Compound  Theory  Remark  γGB [J/m^2]
twin boundary on the (22-47) plane of WC-type TaN  r²SCAN  not checked against measurements; a lower structure may exist  3.047